Simulation summary

Al(CH3)Cl on η2-CuAl(001) with mixed Al/Cu termination (cell axes ordered b < c < a) / rev-vdW-DF2 / net Bader charge on the adsorbate -0.06 e / work function change on adsorption (one adsorbate per 1.23 nm²) 0.22 eV / highest harmonic wavenumber of the adsorbate 3015 cm-1
reaction Ru(EtCp)(dmpd)* → Ru(CH3C(CH2)CHC(CH2)CH2)(EtCp)* + H* on Ru(10-15) precovered with 5.9 CO per nm², 1.69 nm² cell, dmpd: 2,4-dimethylpentadienyl / r2SCAN+rVV10//rev-vdW-DF2 (remark: the same calculation in rev-vdW-DF2 missed its lab check on clean surfaces' barriers; any barrier to entering the layer is left out) / energy of the transition state relative to the gas-phase reactant -3.65 eV
diamond cubic silicon, Zn(Si)–Na(i) complex, charge 0, spin 1/2, about Cs symmetry, nucleus: Na with 1 Zn at 2.50 Å and 9 Si at 2.54 to 2.83 Å, part of the defect, 2.77 Å from the atom with the most spin / DFT-HSE06 (remark: probably depends on the cell's size) / quadrupole coupling eQVzz/h of ²³Na -1.45 MHz / field-gradient asymmetry η 0.69 / net spin on the atom (in its Voronoi cell) 0.018 electrons / net p spin on the atom (in its PAW sphere) 0.001 electrons
Al-doped antipolar orthorhombic Pbca Hf0.25Zr0.75O2 with 6.25% Al on the cation sites and 1.56% charge-compensating O vacancies on the O sites, fully relaxed Zr23Hf7Al2O63 supercell, one special quasi-random structure / HSE06 on r2SCAN+rVV10 geometries (remark: not checked against measurements) / highest filled level relative to the polar Pca21 phase's (aligned at the anions) -0.02 eV / lowest empty level relative to the polar Pca21 phase's (aligned at the anions) 0.13 eV